Simulation summary

With r²SCAN-D4//ωB97X-D3(BJ), we obtain for the reactant-side complex (gas-phase insertion, GeH$_{4}$ + GeH$_{2}$ → GeH$_{3}$GeH$_{3}$) (in the singlet electronic state) (remark: not checked against measurements) a ΔH(298 K) relative to separated reactants of -51.4 kJ/mol.
Calculations on the product complex of the gas-phase silylation Ni(CH2CHCH2)2 + SiH4 → Ni(CH2CHCH2)(SiH3) + CH3CHCH2 (singlet) with PBE0-D3(BJ)//ωB97X-D3(BJ) (remark: not checked against measurements) yield a ΔH(298 K) relative to separated reactants of -65.2 kJ/mol.
With PBE0-D3(BJ)//ωB97X-D3(BJ), we obtain for the reactant complex of the gas-phase abstraction TiCl4 + H → TiCl3 + HCl (doublet) (remark: not checked against measurements) a ΔH(298 K) relative to separated reactants of -1.4 kJ/mol.
Calculations on an intermediate of the gas-phase ligand exchange MoH2Cp2 + AlCl3 → MoH2CpCl + AlCpCl2 (total spin 0, having both the existing and the new bonds) with ωB97M-V//ωB97X-D3(BJ) (remark: not checked against measurements) yield a ΔH(298 K) relative to separated reactants of 34.7 kJ/mol.
With PBE0-D3(BJ)//ωB97X-D3(BJ), we obtain for the product complex (PC) for the ligand exchange TaCl$_{5}$(g) + AlI$_{3}$(g) → TaCl$_{4}$I(g) + AlClI$_{2}$(g) (in the singlet electronic state) (remark: not checked against measurements) a ΔH(298 K) relative to separated reactants of -89.3 kJ/mol.
With PBE0-D3(BJ)//ωB97X-D3(BJ), we obtain for the reactant complex of the gas-phase ligand exchange MoO2I2 + SiH3N(CH3)2 → MoO2(N(CH3)2)I + SiH3I (in the singlet electronic state) (remark: not checked against measurements) a ΔH(298 K) relative to separated reactants of -44.9 kJ/mol.
Calculations on the product complex (PC) for the ligand exchange NbF$_{5}$(g) + Al(CH$_{3}$)$_{3}$(g) → Nb(CH$_{3}$)F$_{4}$(g) + Al(CH$_{3}$)$_{2}$F(g) (in the singlet electronic state) with PBE0-D3(BJ)//ωB97X-D3(BJ) (remark: not checked against measurements) yield a ΔH(298 K) relative to separated reactants of -154.5 kJ/mol.
Calculations on the product complex (PC) for the ligand exchange NbF$_{5}$(g) + TiCl$_{4}$(g) → NbClF$_{4}$(g) + TiCl$_{3}$F(g) (in the singlet electronic state) with ωB97M-V//ωB97X-D3(BJ) (remark: not checked against measurements) yield a ΔH(298 K) relative to separated reactants of -43.9 kJ/mol.
Calculations on a reaction intermediate of NbCl$_{5}$ + BH$_{3}$ → NbHCl$_{4}$ + BH$_{2}$Cl (ligand exchange, gas phase) (total spin 0, having both the existing and the new bonds) with PW6B95-D3(BJ)//ωB97X-D3(BJ) (remark: not checked against measurements) yield a ΔH(298 K) relative to separated reactants of -81.0 kJ/mol.
With PBE0-D3(BJ)//ωB97X-D3(BJ), we obtain for the reactant complex of the gas-phase reaction Si(OCH3)3(CH2CH2CH3) + cyclo[NHSiH2NHSiH2] → Si(OCH3)2(CH2CH2CH3)(cyclo[NSiH2NHSiH2]) + CH3OH (singlet; second reactant: a molecular model of a silazane ring of two Si; surface modeled: silicon nitride) (remark: not checked against measurements; a structure keeps a stray imaginary mode) a ΔH(298 K) relative to separated reactants of -29.8 kJ/mol.
With r²SCAN-D4//ωB97X-D3(BJ), we obtain for the reactant complex of the gas-phase reaction HfCpCl3 + SiCl(OSiH3)3 → HfCl4 + Si(OSiH3)3(cyclo[CHCHCHCHCH]) (singlet; second reactant: a molecular model of a chloride; surface modeled: silica) (remark: not checked against measurements) a ΔH(298 K) relative to separated reactants of -21.1 kJ/mol.
Calculations on the reactant complex of the gas-phase abstraction Ru(PhEt)(chd) + OH → Ru(cyclo[C(CHCH3)CHCHCHCHCH])(chd) + H2O (doublet; PhEt: ethylbenzene, chd: 1,3-cyclohexadiene) with PW6B95-D3(BJ)//ωB97X-D3(BJ) (remark: not checked against measurements) yield a ΔH(298 K) relative to separated reactants of -136.6 kJ/mol.